Simulation summary

According to r²SCAN+D3(BJ), an atomically thin sheet of ZrSe2 [P6_3mc] (1L) has an electron effective mass of 0.41 m_e.
At the r²SCAN+D4 level, CsRbBr2F2 [Cmcm] shows an electron effective mass of 1.41 m_e.